GGA-PBEsol run on Hg2Mg4SeTe5 (P3m1), uniaxial strain ε = +0.8% along [11-20] (remark: without LO-TO splitting) finished: ω_max(Γ) = 292 cm^-1
GGA-PBEsol run on ordered SrSe0.8Te0.2 (Immm), uniaxial strain ε = +3.6% along [001] (remark: without LO-TO splitting) finished: ω_max(Γ) = 174 cm^-1
r²SCAN+rVV10 run on ordered PbS0.25Se0.25Te0.5 (Pm) (remark: without LO-TO splitting) finished: ω_max(Γ) = 192 cm^-1
GGA-PBEsol run on ZnIn4P4Se (R3m) (remark: without LO-TO splitting) finished: ω_max(Γ) = 350 cm^-1
HSE run on Ni3In2Ge (P6/mmm), lattice fixed to that of Ni3In2Sn (remark: without LO-TO splitting) finished: ω_max(Γ) = 251 cm^-1
BEEF-vdW run on VNbO5 (P4/nmm) (remark: without LO-TO splitting) finished: ω_max(Γ) = 998 cm^-1
GGA-PBEsol run on RbAuSeS2 (C2/c) (remark: without LO-TO splitting) finished: ω_max(Γ) = 354 cm^-1
PET-OMat-S (machine-learned potential) run on TaZr3Ti2N6 (P-3m1) (remark: without LO-TO splitting) finished: ω_max(Γ) = 538 cm^-1